Computed values

formula  case  theory  remark  Ge 3d5/2 BE (vs. E_vac of the adsorbate-free surface, one-point calibration to experiment) [eV]  germanium 3d5/2 core-electron binding energy shift (ΔCEBE) from the same level in the substrate [eV]  initial-state contribution to the substrate-referenced germanium 3d5/2 binding-energy shift [eV]  screening component of the substrate-referenced germanium 3d5/2 binding-energy shift [eV]
germanium (100) surface (2×1) whose dimers each carry one hydrogen atom and one OH group, with all the groups on the same side of the row  surface Ge atom (bonded to H and 3 Ge; 1.6 Å below the adsorbate-free surface's top heavy atom) beside reacted SiHCl3 (split into Cl3HOSi (with OH from the slab, with no bond to the surface) and H (on Ge)), coverage 0.78 per nm²  r2SCAN ΔSCF on r2SCAN+rVV10 geometries  its lab check passed, but had no case like this; a 3p hole stands in for the 3d one; other products may be lower  33.98  0.13  -0.05  0.18